First-principles data

Within DFT (r2SCAN), monoclinic Ti4NbOs (#12) is found to have a volume of 16.3 Å³ per atom.
Within RPBE, orthorhombic Y5Ni10Al2 (#44) (compare: mixture) is found to have a volume in RPBE of 17.05 Å³ per atom and a formation energy in RPBE of -0.453 eV per atom.